Computed values

Compound & Space group & Case & Functional & Remark & Result \\
\hline
ScAgTe2 & P-421m & (101) surface, 15.1 Å film & PBEsol & - & surface energy σ 0.52 J/m2 \\
Cu$_{5}$AuAg$_{2}$In$_{6}$Sn$_{2}$ & Fmm2, #42 & - & SG4 & doubtful: it includes the strain energy of another functional's geometry & E$_{f}$ -0.03 eV/atom \\
La$_{2}$RuPt$_{3}$P$_{4}$ & P$\bar{4}$m2, #115 & - & r2SCAN+SOC & - & average DOS within approximately ±0.4 eV of the Fermi level 0.450 states/eV per atom \\
MgTaIr$_{2}$ & P4/mmm, #123 & neutral Ta-on-Mg antisite defect (TaMg), 32-atom cell, chemical potentials of the pure elements & r²SCAN & - & defect formation energy -0.15 eV \\
H2MnSeO5 & C2/c & neutral Mn vacancy, 36-atom cell & DD-RSH-CAM & not the ground state; doubtful & calculated max. energy gap near E$_{F}$ 4.659 eV \\
TaMo$_{2}$CN$_{2}$ & P$\bar{6}$m2, #187 & neutral vacancy on the Ta sublattice (VTa), 24-atom cell, chemical potentials of the pure elements & r2SCAN+SOC & doubtful: it includes the strain energy of another functional's geometry & defect formation energy 2.70 eV \\
HfTiSi$_{2}$O$_{8}$ & Immm, #71 & (010) surface, 9.4 Å slab & r²SCAN & - & electron affinity χ 6.51 eV \\
Ni5Ge & Cmme & (110) surface, 8.1 Å film & r²SCAN & - & average distance from each atom to its closest neighbor 2.445 Å; z$_{max}$ − z$_{min}$ of the slab's atomic positions 6.204 Å; minimum nearest-neighbour distance 2.422 Å \\